r²SCAN run on Cd8SeTe7 (P-4m2) finished: lattice constant a = 9.205 Å, lattice constant c = 6.494 Å, density = 5.647 g/cm³, mean distance to the nearest neighbour = 2.785 Å
SevenNet-0 (machine-learned potential) run on NaRhS2 (P-3m1) finished: bulk modulus = 64 GPa
r²SCAN run on half-Heusler FeTeTi finished: volume = 16.6 Å³ per atom
N12 run on CaSiZn (C2/m), keeping the CaZnAl lattice finished: density of states within about 0.2 eV of the Fermi level = 0.322 states/eV per atom